## FeIr(BO3)2(0001) slab (R-3), on: cation
r²SCAN+U results
adsorption energy for NH3 bound to a cationic metal or metalloid centre: -1.13 eV

## ordered Hf0.5Ti0.5O2(100) slab (Pca2_1), on: cation
DFT (r2SCAN) results
adsorption energy for NH3 bound to a cationic metal or metalloid centre: -1.61 eV

## LuRhO3(11-20) slab (R3c), on: cation
DFT (r2SCAN) results
adsorption energy for NH3 bound to a cationic metal or metalloid centre: -1.74 eV

## ZnTiO3(001) slab (Imma), on: cation
r²SCAN+U results
adsorption energy for NH3 bound to a cationic metal or metalloid centre: -1.35 eV